formula	space group	functional	remark	result
AuZrTe2	Amm2	r2SCAN+rVV10	-	imaginary part of the interband dielectric function at 0.5 eV 13; imaginary part of the interband dielectric function at 0.75 eV 12; imaginary part of the interband dielectric function at 1 eV 14; imaginary part of the interband dielectric function at 1.25 eV 13; imaginary part of the interband dielectric function at 1.5 eV 17; imaginary part of the interband dielectric function at 2 eV 12
TaSe4	P4/mcc	r2SCAN	metallic, and in good metals electrons carry most of the heat	ratio of bulk to shear moduli (K/G) 1.42; speed of longitudinal sound waves 3.85 km s⁻¹; v_t 2.32 km s⁻¹; average elastic wave velocity v_m 2.57 km s⁻¹; Θ_D 269 K; minimum lattice contribution to the thermal conductivity 0.59 W/(m K)
YNiB4	Pbam	r2SCAN	-	electric field gradient V_zz at Y 0.86 ×10²¹ V/m²; η_Q(Y) 0.82; electric field gradient V_zz at Ni 2.95 ×10²¹ V/m²; η_Q(Ni) 0.32; absolute value of the nuclear quadrupole coupling constant of nickel 11.6 MHz; highest NQR transition frequency for Ni 5.88 MHz
Ta2VRu	P4/mmm	r2SCAN	-	minimum Ta–V interatomic distance 2.71 Å; minimum Ta–Ru interatomic distance 2.74 Å